Compound	Symmetry	Case	Method	Result
alumina	Pna21	(010) in-plane biaxial strain of +2.4%, no out-of-plane cell relaxation	rigid-ion Morse (force field)	strain-induced change in total energy 16.69 meV/atom; average in-plane normal stress (+ tensile, − compressive) 12.12 GPa
TiRuIr2O8	Pmmm	biaxial ε∥ = -1%, (001) plane	MACE-MPA-0 (machine-learned potential)	strain-induced change in total energy 3.382 meV/atom; average in-plane normal stress (+ tensile, − compressive) -5.002 GPa
YLuO3	P3m1	+2.4% uniaxial strain along [0001]	r2SCAN	strain-induced change in total energy 3.099 meV/atom; applied uniaxial stress (σ > 0 for tension) 3.344 GPa
rock salt cadmium oxide	-	[110] axis strained uniaxially by -0.8%	PBE	strain-induced change in total energy 0.363 meV/atom; applied uniaxial stress (σ > 0 for tension) -0.976 GPa
Ge3Si3N8	Imm2	biaxial ε∥ = -0.75%, (001) plane	PBEsol	strain-induced change in total energy 1.858 meV/atom; average in-plane normal stress (+ tensile, − compressive) -3.829 GPa
potassium zinc fluoride fluoroperovskite	-	[001] axis strained uniaxially by -2.4%	r2SCAN	strain-induced change in total energy 2.966 meV/atom; applied uniaxial stress (σ > 0 for tension) -3.070 GPa
gamma-germanium nitride	Fd-3m	[110] axis strained uniaxially by -1%	PET-OMAD-S (machine-learned potential)	strain-induced change in total energy 1.287 meV/atom; applied uniaxial stress (σ > 0 for tension) -4.161 GPa
Na3Cl2Br	I4/mmm	+3% biaxial strain in the (110) plane, other dimensions held	SevenNet-0 (machine-learned potential)	strain-induced change in total energy 6.614 meV/atom; average in-plane normal stress (+ tensile, − compressive) 1.315 GPa
CaPbTi2O6	P4mm	+1.5% uniaxial strain along [110], other dimensions held	MACE-MPA-0 (machine-learned potential)	strain-induced change in total energy 1.614 meV/atom; applied uniaxial stress (σ > 0 for tension) 2.495 GPa
Mg3GeO4	Cm	+3% biaxial strain in the (010) plane, other dimensions held	rev-vdW-DF2	strain-induced change in total energy 9.321 meV/atom; average in-plane normal stress (+ tensile, − compressive) 4.267 GPa
Te2GeO6	P21/c	[001] axis strained uniaxially by +1%	PBEsol	strain-induced change in total energy 0.103 meV/atom; applied uniaxial stress (σ > 0 for tension) 0.334 GPa
GeSi3	R3m	[0001] axis strained uniaxially by +2.4%	Tersoff (force field)	strain-induced change in total energy 6.036 meV/atom; applied uniaxial stress (σ > 0 for tension) 3.881 GPa
Nb2W2Se7Te	Cm	biaxial ε∥ = -3%, (100) plane	LDA	strain-induced change in total energy 24.33 meV/atom; average in-plane normal stress (+ tensile, − compressive) -6.126 GPa
WMoS2Se2	P-6m2	(0001) in-plane biaxial strain of -4.5%, no out-of-plane cell relaxation	PET-OMAD-S+D3(BJ) (machine-learned potential)	strain-induced change in total energy 71.45 meV/atom; average in-plane normal stress (+ tensile, − compressive) -15.70 GPa
Fe6Co5Ni	Pmmm	[010], [100] shear strain component = +1.5%	MEAM (force field)	strain-induced change in total energy 1.263 meV/atom; shearing stress 2.319 GPa
TaW3Si8	C2/m	[100] axis strained uniaxially by +2%	PET-MAD-S 1.6 (machine-learned potential)	strain-induced change in total energy 6.777 meV/atom; applied uniaxial stress (σ > 0 for tension) 7.948 GPa